{"compound": "NaAlI4", "space_group": "I-4", "method": "PBEsol", "bulk modulus B [GPa]": 4}
{"compound": "tetragonal Cr₁₂Ga₂Sn", "space_group": "I4/m, No. 87", "method": "PBEsol", "bulk modulus B [GPa]": 237}
{"compound": "MgAl₂O₄ spinel", "space_group": "Fd3̄m, No. 227", "method": "SevenNet-l3i5 (machine-learned potential)", "bulk modulus B [GPa]": 182, "lab value": "bulk modulus 195 GPa (cubic, polycrystal, 293 K)"}
{"compound": "CrCuAl", "space_group": "P4/nmm", "method": "PBEsol", "bulk modulus B [GPa]": 173}
{"compound": "tetragonal TaRhCoZn", "space_group": "I4̄m2, No. 119", "method": "PBEsol", "bulk modulus B [GPa]": 235}
{"compound": "Ca6CoNiMn2O12", "space_group": "R32", "method": "PET-OMat-S+D3(BJ) (machine-learned potential)", "remark": "not the ground state", "bulk modulus B [GPa]": 128}
{"compound": "InAl3GaBP6", "space_group": "Cm", "method": "MACE-MPA-0 (machine-learned potential)", "bulk modulus B [GPa]": 88}
{"compound": "Rh4InSn6", "space_group": "I-42m", "method": "PBEsol", "bulk modulus B [GPa]": 116}